DFT results

- ordered In0.75Al0.25N in P3m1, No. 156, neutral indium vacancy (V_In) (site 1 of 3), 32-atom supercell, referenced to the pure elements: PBE formation energy 5.83 eV
- (110) CoNiSi4 surface in I41/amd, No. 141, slab thickness = 3.8 Å: r2SCAN (remark: doubtful: it includes the strain energy of another functional's geometry) surface energy 1.68 J/m2
- (10-10) wurtzite aluminium arsenide surface in P63mc, No. 186, slab thickness = 10.4 Å: PBEsol ionization potential 5.38 eV [measured: AlAs (F-43m): ionisation energy = 6 eV]
- Al2AsSb in R3m, (11-20) surface, 4.2 Å film: HSE06@PBE electron affinity 3.40 eV
- Cu3SbSe4 in I-42m, No. 121, germanium-on-antimony substitution (Ge_Sb), 1 of 4 replaced: SCAN (remark: doubtful: it includes the strain energy of another functional's geometry) substitution energy -0.64 eV
- AlIn2GaTeSe3 in Cm, No. 8: PET-OMAD-S+D3(BJ) (machine-learned potential) volume 26.4 Å³/atom
- magnesium monoxide (MgO), (110)-cut slab, ca. 10 Å thick, outermost magnesium exchanged for zinc: PBE ionization potential 5.64 eV
- cubic strontium titanium trioxide, yttrium-on-strontium substitution (Y_Sr), 1 of 8 replaced: MS2 (remark: doubtful: it includes the strain energy of another functional's geometry) substitution energy -0.01 eV